HSE06 gives Fe at the Ga position in monoclinic IGZO (InGaZnO4) (space group P2/m, #10) (Ga and Zn ordered in rows, charge +1, spin 2, about Cs symmetry, nucleus: Zn with 4 O at 1.97 to 2.00 Å, 3.33 Å from the atom with the most spin, mean of 2 alike) a net spin within the atom's Voronoi cell of 0.007 electrons, a PAW-sphere s spin population of the atom of 0.002 electrons, a site-projected net spin of p character (PAW sphere) of 0.003 electrons and a d contribution to the site's PAW-sphere spin magnetisation of 0.003 electrons.

PBEsol predicts that the P21/c monoclinic phase of Hf0.5Zr0.5O2 with Ba dopants at 3.12% of cation sites and charge-neutralizing O vacancies at 1.56% of sites (clamped to the polar phase's (001) plane at -2% biaxial strain, in its own lowest orientation, one quasi-random Zr16Hf15BaO63 cell) (remark: not checked against measurements) has a smallest pseudocubic lattice constant of 4.936 angstrom, a median of the three pseudocubic lattice parameters of 5.157 angstrom and a max(a_pc, b_pc, c_pc) of 5.364 angstrom.

r2SCAN+rVV10 gives Sc-doped wurtzite GaN with Sc on 16.7% of cation sites ((0001) film at -2% biaxial strain, one quasi-random Ga40Sc8N48 cell, single domain) a clamped-ion piezoelectric coefficient e33 of -0.99 C/m², an internal-strain term of e33 of 1.76 C/m² and a C33 (clamped-ion) of 439 GPa.

PBEsol ΔSCF on r2SCAN geometries predicts that Ga on Al's site next to interstitial O in α-Al2O3 (space group R-3c) (charge -2, atom: O with 4 Al at 1.87 to 1.92 Å and 4 O at 2.14 to 2.43 Å, part of the defect) (remark: such values missed their lab check) has an O 1s core-electron binding energy shift (ΔCEBE) relative to the pristine lattice of -2.02 eV.

RPBE//rev-vdW-DF2 gives B6C (space group Cmcm) (remark: not checked against measurements) a ΔH_f of -0.03 eV per atom.

r2SCAN+rVV10 predicts that the reaction HfCp(NMe2)3 → C11H22HfN3* + H* (by C-H scission; HfCp(NMe2)3 = (cyclopentadienyl)tris(dimethylamido)hafnium) at a full inhibitor layer of trimethoxy(propyl)silane (bound by Si(nPr)(OMe)3 → SiC5H13O2* + CH2O* + ½ H2; 2.0 per nm²) on clean W(110) (1.48 nm² cell) (remark: not checked against measurements; a product has no bond to the surface, and might desorb; the inhibitors move aside, over an unknown barrier) has a final-state energy with products adsorbed, relative to reactants at infinite separation of -0.08 eV.

RPBE + dilute-defect thermodynamics predicts that interstitial Al in RhAl (space group Pm-3m) (Al-Rh dumbbell on Rh's site, oriented about ⟨1-10⟩) (remark: not checked against measurements) has an apparent defect formation energy at 300 °C, stoichiometric composition of 7.24 eV, an Arrhenius formation energy at 300 °C in Al-rich material (0.2 at.% excess Al) of 6.49 eV and an Arrhenius formation energy at 300 °C in Rh-rich material (0.2 at.% excess Rh) of 8.00 eV.

optB88-vdW//rev-vdW-DF2 gives H2 dissociation (H2* → 2 H*) on Mo(110) with 12.5 preadsorbed CO per nm² (1.12 nm² cell) (remark: not checked against measurements) an energy of reaction with all species adsorbed separately of -0.14 eV.

RPBE//rev-vdW-DF2 gives incoming C atom adsorbed on Ru(0001) with 5.9 N per nm² already on the surface (1.02 nm² cell) (remark: the same calculation in rev-vdW-DF2 missed its lab check on clean surfaces) a ΔE_form (ref. CH4(g) and H2(g)) of 2.51 eV and an E_ads − E_ads(clean surface), positive if weaker of 1.05 eV.

one-shot HSE06 on r2SCAN+rVV10 orbitals and geometries predicts that a free-standing (112) film of 8 cation layers cut from tetragonal (P42/nmc) HfO2 (indexed on a 3.6 × 3.6 × 5.2 Å cell, with 1 HCl taken up on each face per 36 Å² cell) (remark: this method missed its lab check; it may have no barrier to the lower form; sensitive to the arrangement of H; only metastable; the k-mesh can miss a band edge) has an ionization energy from the bulk VBM averaged over both surfaces of 9.57 eV.

r2SCAN on HSE06 geometries predicts that a substitutional Te impurity in diamond cubic silicon (charge +1, spin 1/2, about Td symmetry, nucleus: Te with 4 Si at 2.64 to 2.65 Å, part of the defect, 2.64 Å from the atom with the most spin) (remark: probably depends on the cell's size; sensitive to the k-mesh) has a net spin within the atom's Voronoi cell of 0.009 electrons.

r2SCAN+rVV10 gives one cobalt atom on free-standing graphene with a six-atom hole (one ring) whose 6 rim atoms each carry one fluorine atom (remark: this method missed its lab check; a lower state that displaces an atom of the sheet isn't counted) a binding energy at the most stable site, relative to the free atom (positive = bound) of 1.04 eV, a lowest-energy-site energy with respect to bulk cobalt of 3.85 eV and a most favorable site energy, adatom on the perfect sheet as reference of -0.22 eV.